formula, space group, case, theory, remark, result
Zr2Si, I4/mcm, "Cd substituting for Si, 12.5% Cd", DFT-r2SCAN, -, lattice constant a 6.657 Å; lattice constant c 5.359 Å; mean distance from the doped site to its 10 nearest neighbours 2.881 Å; change in volume per atom 2.025 %
La2NiGeO6, C2/m, -, DFT-r2SCAN, not the ground state, lattice constant a 9.501 Å; lattice constant b 5.463 Å; lattice constant c 5.549 Å
AgAuInPd, "I-4m2, tetragonal", "Pt_Pd, 1 out of 8", DFT-r2SCAN, -, lattice constant a 4.224 Å; lattice constant c 7.800 Å; mean distance from the doped site to its 12 nearest neighbours 2.914 Å; change in volume per atom 0.023 %
Cd5HgSe3Te3, "P3m1, trigonal", -, DFT-r2SCAN, -, lattice constant a 4.496 Å; lattice constant c 22.04 Å
Al2NiRh, "P4/mmm, tetragonal", "Pt_Rh (next to 8 Al and 6 Ni), Pt doping level: 16.7%", DFT-r2SCAN, doubtful, lattice constant a 4.179 Å; lattice constant c 8.730 Å
BaGa6Ir, "P4/mmm, tetragonal", -, DFT-r2SCAN, -, lattice constant a 4.407 Å; lattice constant c 8.250 Å
Ba4IrSr5, "I4/mmm, tetragonal", -, DFT-r2SCAN, -, lattice constant a 13.33 Å; lattice constant c 6.113 Å
O8P2RbTa, "C2/m, monoclinic", -, DFT-r2SCAN, -, lattice constant a 8.643 Å; lattice constant b 5.240 Å; lattice constant c 8.414 Å